Calculated properties

## A15 Mo3Ge (space group Pm-3n), neutral molybdenum monovacancy (V_{Mo}), 32-site supercell, μ_Mo at the Mo-rich limit
PET-OMat-S (machine-learned potential) results
E_form: 1.87 eV

## NbSi3C4 (space group P3m1), neutral silicon monovacancy (V_{Si}) (site 1 of 3), 32-atom host supercell, chemical potentials taken from the elemental phases
PBEsol results
E_form: 6.77 eV

## Li7Sn2 (space group Cmmm), neutral lithium monovacancy (V_{Li}) (site 1 of 6), 36-site supercell, μ_Sn at the Sn-rich limit
PBE results
E_form: 0.30 eV

## Si4N4SeO (space group Cm), neutral nitrogen monovacancy (V_{N}) (site 2 of 2), 30-atom host supercell, chemical potentials taken from the elemental phases
PBEsol results
remark: doubtful
E_form: 4.95 eV

## TaWS3Te (space group P3m1), neutral tungsten monovacancy (V_{W}), 24-atom host supercell, chemical potentials taken from the elemental phases
r2SCAN+D3(BJ) results
E_form: 3.25 eV

## B2 RuAl (space group Pm-3m), neutral Al-on-Ru antisite, 32-atom cell, Al-rich
PBE results
E_form: -1.11 eV

## HgZn4As3 (space group P4/mmm), neutral Hg interstitial, 32-atom cell, from the pure elements
PBEsol results
E_form: 1.82 eV

## Mg2ZnO3 (space group P-3m1), neutral magnesium monovacancy (V_{Mg}) (site 1 of 3), 48-atom host supercell, chemical potentials taken from the elemental phases
SevenNet-0 (machine-learned potential) results
E_form: 6.71 eV

## zinc blende aluminum arsenide (space group F-43m), neutral aluminum monovacancy (V_{Al}), 54-site supercell, μ_As at the As-rich limit
PBEsol results
remark: doubtful: it includes the strain energy of another functional's geometry
E_form: 3.10 eV

## Sn2GeSiO8 (space group Cmmm), neutral H interstitial, 24-atom cell, from the pure elements
SCAN results
remark: doubtful: it includes the strain energy of another functional's geometry
E_form: 1.03 eV

## A15 Mo3Os (space group Pm-3n), neutral Os vacancy, 32-atom cell, Mo-rich
SevenNet-0 (machine-learned potential) results
E_form: 1.81 eV

## Ti2S3Se (space group P3m1), neutral titanium monovacancy (V_{Ti}) (next to 6 S), 24-atom host supercell, chemical potentials taken from the elemental phases
LDA results
E_form: 5.73 eV

## Cd6S5Se (space group P3m1), neutral cadmium monovacancy (V_{Cd}) (site 6 of 6), 36-atom host supercell, chemical potentials taken from the elemental phases
PBE results
remark: doubtful: it includes the strain energy of another functional's geometry
E_form: 2.82 eV

## W3MoS8 (space group Imm2), neutral antisite sulfur on the tungsten sublattice (S_{W}) (site 2 of 2), 24-atom host supercell, chemical potentials taken from the elemental phases
PBE results
remark: doubtful: it includes the strain energy of another functional's geometry
E_form: 6.04 eV

## SnPtS4 (space group P3m1), neutral antisite sulfur on the platinum sublattice (S_{Pt}), 24-atom host supercell, chemical potentials taken from the elemental phases
PBE results
remark: doubtful: it includes the strain energy of another functional's geometry
E_form: 2.77 eV

## NbWS4 (space group P-6m2), neutral sulfur monovacancy (V_{S}) (next to 3 W), 24-atom host supercell, chemical potentials taken from the elemental phases
PBE+D3(BJ) results
E_form: 3.78 eV

## thallium indium disulfide-II (space group R-3m), neutral indium monovacancy (V_{In}), 28-atom host supercell, chemical potentials taken from the elemental phases
PBEsol results
E_form: 4.06 eV

## PdNiSi4 (space group R-3m), neutral palladium monovacancy (V_{Pd}), 24-atom host supercell, chemical potentials taken from the elemental phases
PET-OMat-S (machine-learned potential) results
remark: doubtful: it relaxed to a cell whose proportions differ from the given one's by over 8%
E_form: 1.93 eV

## CoPt3Ge2Si2 (space group Pm), neutral antisite platinum on the cobalt sublattice (Pt_{Co}), 32-atom host supercell, chemical potentials taken from the elemental phases
PBEsol results
E_form: -0.09 eV

## InAlO3 (space group R3m), neutral interstitial aluminum (Al_{i}), 35-atom host supercell, chemical potentials taken from the elemental phases
PBE+D3(BJ) results
remark: doubtful: it includes the strain energy of another functional's geometry
E_form: 2.63 eV

## CoNiSi4 (space group Pmmn), neutral Si-on-Ni antisite, 24-atom cell, from the pure elements
PBEsol results
E_form: 3.25 eV

## W2MoN3 (space group P-6m2), neutral nitrogen monovacancy (V_{N}) (next to 6 W), 24-atom host supercell, chemical potentials taken from the elemental phases
PBEsol results
E_form: 0.56 eV

## Sc4COCl4, neutral scandium monovacancy (V_{Sc}) (next to 1 C, 3 Cl and 2 O) in a sheet, 20-atom host supercell, chemical potentials taken from the elemental phases
PET-OMat-S (machine-learned potential) results
E_form: 2.26 eV

## Ba2HfZrO6 (space group P4/mmm), neutral Zr vacancy, 40-atom cell, from the pure elements
MACE-MPA-0 (machine-learned potential) results
E_form: 15.53 eV